Simulation summary

| Crystal | Symmetry | Method | Energy of formation [eV/atom] |
|---|---|---|---|
| manganese iridium telluride (MnIrTe) | F-43m, no. 216 | TM | -0.1 |